Calculated properties

formula	case	functional	remark	activation energy from the adsorbed reactant [eV]
SiH3Cl* → SiH2Cl* + H* step on CsCl-type RuSi(110) with Ru/Si termination and a tmm precoverage of 2.1 nm⁻²	0.97 nm² cell, tmm: trimethylenemethane	r2SCAN+rVV10//rev-vdW-DF2	the same calculation in rev-vdW-DF2 missed its lab check on clean surfaces' barriers; it may split as it lands	0.38